First-principles data

Crystal  Symmetry  Theory  Total (electronic + ionic) dielectric constant
K₂LiVO₄  C2/m, monoclinic  DFT (r2SCAN)  7.7